Computed values

Compound  System  Functional  Remark  Thermochemical onset at 0 K [eV]
gas-phase ion-pair formation e⁻ + RhCp(C2Me2) → Rh(C2Me2)⁺ + Cp⁻ + e⁻  C2Me2: 2-butyne  ωB97M-V//ωB97X-D3(BJ)  not checked against measurements; a ground state's spin is unsure  8.75
electron-attachment-induced fragmentation of vapor-phase MoO2Br2 into MoO2Br⁻ and neutral Br  -  CCSD(T)//ωB97X-D3(BJ)  not checked against measurements; some of this molecule's thresholds have a large triples correction; a ground state's spin is unsure  1.09
the gas-phase ion-pair formation e⁻ + PH(OMe) → PH⁻ + OCH3⁺ (rearranged) + e⁻  -  PBE0-D3(BJ)//ωB97X-D3(BJ)  not checked against measurements  9.61
dissociative ionization of gas-phase PtI3 by electron impact to give PtI2⁺ + I + 2e⁻  -  B2GP-PLYP-D3(BJ)//ωB97X-D3(BJ)  not checked against measurements; includes a large, rough spin-orbit shift  10.69
the gas-phase dissociative electron attachment e⁻ + MoCl2(OH) → MoCl(OH)⁻ + Cl  -  B2GP-PLYP-D3(BJ)//ωB97X-D3(BJ)  not checked against measurements  2.72
gas-phase DEA reaction LaFCl2 + e⁻ → LaCl2 + F⁻  -  CCSD(T)//ωB97X-D3(BJ)  not checked against measurements  3.46
gas-phase formation of a rearranged O2CH⁺ ion via e⁻ + Sn(O2CH)2 → Sn(O2CH) + O2CH⁺ + 2e⁻  -  B2GP-PLYP-D3(BJ)//ωB97X-D3(BJ)  not checked against measurements  11.76
the gas-phase dissociative electron attachment e⁻ + B2Br4 → BBr2⁻ + BBr2  parent molecule: diboron tetrabromide  r2SCAN-D4//ωB97X-D3(BJ)  not checked against measurements  2.58